DFT results

PBE+D3(BJ) gives a 2D sheet of SnGeSe4 (C2/m) (2 ML) a cleavage energy of 0.39 J/m^2.

SevenNet-l3i5 (machine-learned potential) predicts that Cd3Mg2ZnTe6 (P31m) has an E_f of -0.60 eV atom⁻¹.

hybrid DFT (HSE06) predicts that a 2D sheet of W2MoS3Se3 (remark: doubtful) has a valence band maximum below the vacuum level of 5.70 eV.

SevenNet-0 (machine-learned potential) predicts that a (110)-oriented Sc2InN3 surface (I4/mmm) (6.8 Å thin film) has a surface formation energy of 0.94 J/m^2.

revPBE+D3(BJ) predicts that Si3GeO8 (P3m1) has an E_f of -2.30 eV atom⁻¹.

WC gives substitutional zinc on the aluminum site (ZnAl) in MgCu2-type CaAl2 (sublattice concentration 1/16) a density of states within about 0.4 eV of the Fermi energy of 0.527 states/eV per atom.

HSE06@PBE predicts that a neutral tungsten vacancy (VW) in a sheet of WS2 (36 atoms/cell) (remark: doubtful) has a computed widest band gap in the vicinity of the Fermi level of 0.978 eV.

DFT (PBE) gives HfZrN (Cmmm) a density of states within about 0.2 eV of the Fermi energy of 0.462 states/eV per atom.

PET-OMat-S (machine-learned potential) predicts that a (100)-oriented RuCoNi surface (P21/m) (8.7 Å thin film) has a surface formation energy of 2.63 J/m^2.

DFT (PBEsol) predicts that PtSnS (P213) has a unit-cell parameter a of 6.110 angstrom.

DFT (PBE) gives substitutional silicon on the phosphorus site (SiP) (site 2 of 3) in In3Ga2P3As2 (R3m) (Si doping level: 11.1%) a unit-cell parameter a of 4.163 angstrom, a c-axis length of 50.88 angstrom, a mean dopant–neighbour distance over the 4 closest atoms of 2.562 angstrom and a change in average atomic volume of 0.322 %.

vdW-DF2 predicts that a (001) film of MgZnO2 (about 9 Å thick ({100} on the underlying cubic axes), with Ca for the outermost Zn) has an electron affinity χ of 0.93 eV.

DFT (r2SCAN) gives BaNiS2 (P4/nmm) (remark: doubtful: it includes the strain energy of another functional's geometry) an E_f of -1.41 eV atom⁻¹.

DFT (PBE) predicts that Ca substituting for In in a sheet of BiInSe3 (under -0.8% of biaxial strain in its plane, 1 in 7) (remark: doubtful) has a total spin magnetic moment of the cell of 0.980 Bohr magnetons.

DFT (PBE) predicts that P substituting for S in NbSnS2 (P63/mmc) (1 in 16) (remark: doubtful: it includes the strain energy of another functional's geometry) has a substitution energy E_sub of 1.30 eV.

DFT (PBEsol) predicts that a (100)-oriented SnGeO4 surface (P-421m) (6.9 Å thin film) has a nearest-neighbor distance averaged over all atoms of 1.897 angstrom, a slab thickness between the outermost nuclei of 6.706 angstrom and a minimum interatomic distance of 1.822 angstrom.